DFT results

| Crystal | Method | Remark | Result |
|---|---|---|---|
| CH3CHC on the Al-terminated (001) surface of θ-phase CuAl2 | rev-vdW-DF2 | - | shortest bond from adsorbate C to surface Al 1.99 Å; longest C-C bond length within the adsorbate 1.51 Å; C-H bond length within the adsorbate 1.10 Å |
| CH3CCH/RuAl(100) (Al-terminated) | rev-vdW-DF2 | the program warned about an electronic state | shortest bond from adsorbate C to surface Al 2.00 Å; longest C-H bond length within the adsorbate 1.11 Å; longest C-C bond length within the adsorbate 1.50 Å |